DFT results

Na2YBiTe2Se2 [P2/m] was studied in DFT-PBEsol, where its mean electronic relative permittivity equals 8.969 and its long-wavelength refractive index (mean over directions) equals 2.995. CaPtTe [I41md] was studied in DFT-PBEsol, where its formation energy equals -1.0 eV/atom.